DFT results

With r2SCAN+rVV10, we obtain for a disordered solid solution of Cd0.932Ge0.068Se (P63mc) a mixing energy of 15.0 meV/atom, an interaction parameter of 0.472 eV per shared site, a density of 5.50 g/cm³ and a volume above Vegard's law of 0.2 %.
With r²SCAN, we obtain for a disordered solid solution of Zr5Ag0.714Al0.286Sb3 (P63/mcm) a mixing energy of -2.6 meV/atom, an interaction parameter of -0.114 eV per shared site, a net spin moment of 0.00 μB/atom, a density of 7.82 g/cm³ and a volume above Vegard's law of 0.0 %.
With HSE, we obtain for S on Zn's site in Zn4BeS5 (I-4m2) (site 4e at 0 0 0.41) a transition level above valence band (+2/+1) of 0.13 eV, a transition level below conduction band (+2/+1) of 3.62 eV, a transition level above valence band (+1/0) of 0.61 eV, a transition level below conduction band (+1/0) of 3.14 eV, a transition level above valence band (0/-1) of 1.88 eV and a transition level below conduction band (0/-1) of 1.87 eV.
Calculations on a neutral Mn vacancy in HfZrMnIr (F-43m) (Mn-rich) with r²SCAN yield a formation energy of 0.02 eV.
With r²SCAN, we obtain for a (101) slab of K2NiF4-type MoSr2O4 (Sr termination above O) a work function of 2.62 eV.
Calculations on the (001) surface of GaO (Imm2) (ending in half a plane of Ga over O) with r²SCAN yield a mean surface energy of 1.11 J/m² and a mean tensile surface stress averaged over directions of 4.1 N/m.
With PBE0, we obtain for a pair made of a substitutional tungsten impurity at the hafnium site and interstitial hydrogen in ordered Hf0.5Zr0.5O2 (Pc) (compositionally ordered alloy) (remark: some electrons of W_Hf–H_i(-3) may be the host's own; some electrons of W_Hf–H_i(-5) may be the host's own; W_Hf–H_i(-5) may not be converged; the host may rearrange around W_Hf–H_i(-5)) a transition level above valence band (-3/-5) of 5.69 eV.
With HSE, we obtain for Ga vacancy in β-Ga2O3 (C2/m) (remark: v_Ga(+2) can rearrange into a lower defect; the host may rearrange around v_Ga(+2); v_Ga can rearrange into a lower defect; shallow levels aren't counted) a highest stable charge of 2 e.
With r²SCAN, we obtain for a (11-1) slab of Rb4P2S6·6H2O (P21/c) (4 H (out of RbS2H4) termination above O, O (out of RbO), Rb, Rb (out of RbO), RbS2 (out of RbS2H4) and H, from the bulk band edges) an ionization energy of 4.39 eV.
Calculations on a substitutional nickel impurity at the aluminum site in Al2SrGeO6 (C2/c) with HSE yield a transition level above valence band (+1/0) of 0.19 eV, a transition level below conduction band (+1/0) of 5.43 eV, a transition level above valence band (0/-1) of 2.61 eV and a transition level below conduction band (0/-1) of 3.00 eV.
With HSE, we obtain for a (001) slab of Ti6Sr2O13 (C2/m) (Sr (out of SrTi) termination above O, from the bulk band edges) an electron affinity of 1.69 eV.
Calculations on Al vacancy in Sr2TbAlSe5 (Cmc21) (in the growth that favours it most) with r2SCAN+rVV10 with HSE06 band edges (remark: further charges may be stable) yield a formation energy with Fermi level in mid gap of 1.26 eV.